Simulation summary

Q: What does PBEsol give for monoclinic Cd3Al2GaBi3Te3 [Cm, monoclinic]?
A: The compression modulus is 42 GPa.

Q: What does PBEsol give for tetragonal Sc2SiO5 [I41/amd, tetragonal]?
A: The compression modulus is 174 GPa.

Task: estimate the MACE-MPA-0 (machine-learned potential) result for orthorhombic Cr2Co3Ir3 intermetallic [Fmmm, orthorhombic].
Answer: compression modulus 245 GPa

Q: What does PBEsol give for monoclinic Zr4Mo4SiGe3 [Pm, monoclinic]?
A: The compression modulus is 185 GPa.

Task: estimate the PBEsol result for Mg2ZnCdS4 [Cm].
Answer: compression modulus 63 GPa

Task: estimate the PBEsol result for HfNi6Si6 [P6/mmm].
Answer: compression modulus 199 GPa

Task: estimate the HSE06 result for tetragonal strontium aluminum sulfide SrAl2S4 [I422, tetragonal].
Answer: compression modulus 37 GPa

Task: estimate the r2SCAN+D3(BJ) result for Ti3S4Te2 [C2/m].
Answer: compression modulus 29 GPa